{"formula": "C16H20CuMo6N6O22", "sg": "P-1", "xc": "r2SCAN+rVV10", "mean Bader basin volume V_Bader of Cu [Å³]": 8.8, "mean Bader basin volume V_Bader of Mo [Å³]": 9.2, "mean Bader basin volume V_Bader of C [Å³]": 10.4, "mean Bader basin volume V_Bader of O [Å³]": 15.4, "mean Bader basin volume V_Bader of N [Å³]": 12.1, "mean Bader basin volume V_Bader of H [Å³]": 4.1}
{"formula": "Ca2MgAg3Sn4", "sg": "P-4m2", "xc": "r2SCAN meta-GGA", "mean Bader basin volume V_Bader of Ca [Å³]": 16.0, "mean Bader basin volume V_Bader of Mg [Å³]": 7.1, "mean Bader basin volume V_Bader of Ag [Å³]": 26.1, "mean Bader basin volume V_Bader of Sn [Å³]": 32.1}